Q: What does r2SCAN+rVV10 give for TaSn3S7Te in P3m1?
A: The density of states within about 0.4 eV of the Fermi level is 0.316 states/eV per atom.

Task: estimate the r²SCAN result for Cd3AlGa2Bi3Te3 in Cc.
Answer: volume 33.6 Å³ per atom